Calculated properties

Within r2SCAN on r2SCAN+rVV10 geometries, a surface Mo atom (bonded to 10 Mo, and to Si of the adsorbate; level with the adsorbate-free surface's top heavy atom) beside intact adsorbed SiCl2 on bare (110)-oriented molybdenum surface (surface concentration Γ = 0.89 nm⁻²) (remark: at best metastable, as a reacted form is lower) is found to have a ground-state Bader charge of Mo of 0.00 e and a final-state Bader charge of Mo, including the core-hole charge of -0.48 e.